First-principles data

1. Sr2MnCoO6 in P4/mmm: DFT (PBE) average volume per atom 11.3 Å³ per atom
2. VBrCl in Cm: MACE-MPA-0+D3(BJ) (machine-learned potential) (remark: doubtful) average volume per atom 23.0 Å³ per atom
3. Mn3PtCu2Sb3 in P3m1: DFT (PBEsol) average volume per atom 18.4 Å³ per atom
4. Li2AgF3 in C2/m: PET-MAD-S 1.6 (machine-learned potential) (remark: doubtful: it relaxed to a cell whose proportions differ from the given one's by over 8%) average volume per atom 10.9 Å³ per atom